{"compound": "TiAl (titanium monoaluminide)", "space_group": "P4/mmm, tetragonal", "system": "L1_0 structure, deformed only along the normal to (001), lattice in the plane held", "method": "r2SCAN", "remark": "run without spin, though a magnetic state lies lower at the highest stress; past the first instability in r2SCAN", "distance between the Ti-Al neighbours that the load stretches most (at 24% tensile strain) [Å]": 3.208, "distance between the Ti-Al neighbours that the load stretches most (at 27% tensile strain) [Å]": 3.256, "distance between the Ti-Al neighbours that the load stretches most (at 30% tensile strain) [Å]": 3.305, "distance between the Ti-Al neighbours that the load stretches most (at 33% tensile strain) [Å]": 3.354, "distance between the Ti-Al neighbours that the load stretches most (at 36% tensile strain) [Å]": 3.403, "distance between the Ti-Al neighbours that the load stretches most (at 39% tensile strain) [Å]": 3.453}